- ScSb3Se4Te2 [Pm, no. 6]: SevenNet-0+D3(BJ) (machine-learned potential) (remark: without LO-TO splitting) highest-frequency Γ mode without LO–TO splitting 206 cm-1
- Ti3MoGa2 [P4/mmm, no. 123]: SevenNet-0 (machine-learned potential) (remark: without LO-TO splitting) highest-frequency Γ mode without LO–TO splitting 223 cm-1